Calculated properties

Task: estimate the ωB97M-V//ωB97X-D3(BJ) result for gaseous SiMe3(StBu) (name: (tert-butanethiolato)trimethylsilane).
Answer: S 3p character of the excess-electron orbital in the fragmented anion 76 %, C 2p character of the excess-electron orbital in the fragmented anion 16 % and excess-electron orbital RMS radius, dissociated anion 2.1 Å

Q: What does ωB97M-V//ωB97X-D3(BJ) give for gaseous GaF3(SMe2) (name: (dimethyl sulfide)trifluorogallium)?
A: The S 3p character of the excess-electron orbital in the fragmented anion is 88 %, the H 1s character of the excess-electron orbital in the fragmented anion is 5 % and the excess-electron orbital RMS radius, dissociated anion is 1.5 Å.

Task: estimate the ωB97M-V//ωB97X-D3(BJ) result for gaseous SH(NMe2) (name: (dimethylamido)hydridosulfur).
Answer: S 3p character of the excess-electron orbital in the fragmented anion 94 % and excess-electron orbital RMS radius, dissociated anion 1.6 Å